Compound	Symmetry	Case	Method	Hole effective mass (harmonic mean over directions) [m₀]
ordered CdS₀.₆Se₀.₄	Cm, No. 8	(001)-plane biaxial strain: -1.5%	r2SCAN meta-GGA	0.306